Computed values

| Crystal | Case | Method | Remark | Result |
|---|---|---|---|---|
| bare Si(001)-(2×1) surface, biaxial strain +1.5% | neutral N atom on Si's site, 2.44 nm² supercell | RPBE//r²SCAN+rVV10 | r2SCAN+rVV10 missed its lab check; includes a rearrangement of the surface; the dopant has lost some of that site's bonds | E_seg(9→2), negative = favourable -1.02 eV |
| Ge(001)-2x1:H | neutral N atom on Ge's site, 1.28 nm² supercell | RPBE//r²SCAN+rVV10 | r2SCAN+rVV10 missed its lab check; includes a rearrangement of the surface; may include the trapping of the dopant's carrier | E_seg(9→2), negative = favourable -0.57 eV; segregation energy from the ninth to the third atomic layer (between the dimer rows), negative if favourable 0.37 eV; E_seg, 9th → 4th layer, between dimer rows (negative if favorable) 0.26 eV |
| clean Si(001)-(2×1) with a top layer of As | neutral In atom on Si's site, 2.36 nm² supercell | rev-vdW-DF2//r²SCAN+rVV10 | r2SCAN+rVV10 missed its lab check | E_seg(9→2), negative = favourable -0.79 eV; segregation energy from the ninth to the third atomic layer (between the dimer rows), negative if favourable -0.54 eV; E_seg, 9th → 4th layer, between dimer rows (negative if favorable) -0.31 eV; segregation energy from the ninth to the fourth atomic layer (under a dimer row), negative if favourable 0.27 eV; ΔE(9→6), negative when favorable -0.03 eV |